Computed values

Formula & Space group & Case & Theory & Remark & d(Si–O) of the most stretched bond at tensile strain ε = 22.5% [Å] & d(Si–O) of the most stretched bond at tensile strain ε = 25% [Å] & d(Si–O) of the most stretched bond at tensile strain ε = 27.5% [Å] & d(Si–O) of the most stretched bond at tensile strain ε = 30% [Å] & d(Si–O) of the most stretched bond at tensile strain ε = 32.5% [Å] & d(Si–O) of the most stretched bond at tensile strain ε = 35% [Å] \\
\hline
SiO2 & P41212 & α-cristobalite structure, in tension along [110], other stresses relaxed & r²SCAN & the structure may change to another form before the highest stress; past the first instability in r2SCAN & 1.633 & 1.640 & 1.649 & 1.657 & 1.666 & 1.677 \\